saturated GaN(10-10) with one Ga–NH2 bond per topmost Ga and one N–H bond per topmost N, band of the rock of NH2 bonded to Ga and Hf (one mode per cell) at the reacting site after the step N-H* + HfCl4 → N-HfCl3* + HCl, 1.0 nm² cell by rev-vdW-DF2 (remark: the product may have lower forms) => harmonic frequency 580 1/cm
diffusive transport of ruthenium in the bulk of rhodium by DFT (PBEsol) (remark: the same calculation in r2SCAN missed its lab check; not relaxed in its magnetic state) => Q (formation + migration) 4.44 eV
GaAlSb2 [P-4m2], Ca on Al's site, an ordered alloy, with the pure elements as reservoirs by r²SCAN+rVV10 with HSE06 band edges (remark: not checked against measurements) => E_form (EF at midgap) 0.34 eV, lowest-formation-energy charge state at midgap -1 e
amorphous HfO2 bearing 6.7 fluorine atoms per square nanometer, Al atom (bonded to 3 C, and to O of the surface) of intact adsorbed AlMe3, coverage 0.84 per nm² by PBEsol ΔSCF on r²SCAN+rVV10 geometries (remark: not checked against measurements; one small patch, and a learned potential made the glass; the surface is metastable, as it has a lower form) => Al 2p3/2 binding energy shift relative to Al bonded to 3 C in gas-phase trimethylaluminum -1.16 eV